Computed values

- HfO₂ (amorphous, 6.7 surface OH per nm²), surface Hf atom (bonded to 6 O, and to O of the adsorbate; 3.0 Å below the adsorbate-free surface's top heavy atom) beside intact adsorbed H2O2, coverage 0.84 per nm²: r2SCAN on r2SCAN+rVV10 geometries (remark: one small patch, and a learned potential made the glass) Bader charge of Hf (ground state) 2.65 e, Bader charge of Hf (with the core hole, counting its charge) 2.80 e
- α-cristobalite SiO₂(101) surface with 4.9 single silanol groups per nm², Hf atom (in C9H23HfN3; bonded to 3 N, and to 2 O of the surface) of the adsorbed product of the step O-Hf(NEtMe)3* + H → O-Hf(NEtMe)2(NMeCHMe)* + H2 (earlier: Hf(NEtMe)4 binds at O-H and loses NEtMe as HNEtMe), coverage 0.61 per nm²: r2SCAN on r2SCAN+rVV10 geometries (remark: the product may have lower forms) Bader charge of Hf (ground state) 2.40 e, Bader charge of Hf (with the core hole, counting its charge) 2.35 e, local spin moment of Hf (ground state) 0.15 μB, local spin moment of Hf (with the core hole) 0.51 μB, adsorbate's gain of Bader electrons with the core hole (which overstates the charge transfer) 0.19